r²SCAN+rVV10 run on Y6CS2 (space group C2/m, No. 12) finished: first-neighbor distance r(Y–C) = 2.47 angstrom, first-neighbor distance r(Y–S) = 2.70 angstrom
r²SCAN+rVV10 run on ordered RbI0.5Br0.5 (space group R-3m, No. 166) finished: first-neighbor distance r(Rb–Br) = 3.45 angstrom, first-neighbor distance r(Rb–I) = 3.62 angstrom
r²SCAN+rVV10 run on Rb3K3CdBr8 (space group R-3m, No. 166) finished: distance to the convex hull = 32 meV atom⁻¹, atomisation energy per atom = 3.01 eV per atom, calculated density = 3.23 g/cc
r²SCAN run on NbVCo2 (space group P4/mmm, No. 123) finished: mean Nb Bader volume = 14.3 Å3, mean V Bader volume = 10.5 Å3, mean Co Bader volume = 14.3 Å3
r²SCAN run on ErSF (space group P4/nmm) finished: energy separation ΔE to the next valence band = 0.00 eV
r²SCAN+rVV10 run on K6Pd3Br4Cl8 (space group Amm2, No. 38) finished: 3p orbital population per K atom (occupied states) = 6.0, occupied K 3p band centre relative to the VBM = -12.30 eV, 4d orbital population per Pd atom (occupied states) = 8.8, occupied Pd 4d band centre relative to the VBM = -1.68 eV, 4p orbital population per Br atom (occupied states) = 5.5, occupied Br 4p band centre relative to the VBM = -1.90 eV
r²SCAN run on Ce2SnH2 (space group I4/mmm, No. 139) finished: 5p orbital population per Sn atom (occupied states) = 2.8, mean energy of the filled tin 5p states measured from the Fermi level = -1.57 eV, 1s orbital population per H atom (occupied states) = 1.1, mean energy of the filled hydrogen 1s states measured from the Fermi level = -4.71 eV
r²SCAN run on ScCu2AgGa2 (space group P-3m1, No. 164) finished: atomic volume = 15.5 Å³ per atom
r²SCAN+rVV10 run on MnC6H2O4N2·2H2O (space group P-1, No. 2) finished: net magnetization = 0.00 μ_B/atom
r²SCAN run on NbNiB3 (space group Cmcm, No. 63) finished: 4d orbital population per Nb atom (occupied states) = 4.1, mean energy of the filled niobium 4d states measured from the Fermi level = -4.54 eV, 3d orbital population per Ni atom (occupied states) = 8.7, mean energy of the filled nickel 3d states measured from the Fermi level = -2.71 eV, 2p orbital population per B atom (occupied states) = 2.5, mean energy of the filled boron 2p states measured from the Fermi level = -5.76 eV
r²SCAN run on Ir5CuGa4 (space group P4/mmm, No. 123) finished: C_abs/V of a small sphere in water (400–700 nm) = 15 μm²/μm³, C_abs/V of a small sphere in water (700–1350 nm) = 6.1 μm²/μm³
r²SCAN+rVV10 run on KInSnCl4 (space group I4mm, No. 107) finished: distance to the convex hull = 145 meV atom⁻¹, atomisation energy per atom = 3.13 eV per atom, calculated density = 2.94 g/cc, spin-orbit-corrected formation energy per atom = -1.366 eV per atom
r²SCAN run on Sc4Ag3Au (space group P4/mmm, No. 123) finished: C_abs/V of a small sphere in water (400–700 nm) = 27 μm²/μm³, C_abs/V of a small sphere in water (700–1350 nm) = 10 μm²/μm³
r²SCAN run on PaPdP2 (space group I4/mmm, No. 139) finished: bulk resistivity times mean free path along the axis where the product is largest = 202 ×10⁻¹⁶ Ω m²
r²SCAN run on ordered Ta0.5Nb0.5Ir (space group P4/mmm, No. 123) finished: ε_2^inter(3 eV) = 26, ε_2^inter(5 eV) = 13
r²SCAN+rVV10 run on PbCd2Br6 (space group C2/m, No. 12) finished: calculated direct band gap with SOC = 3.11 eV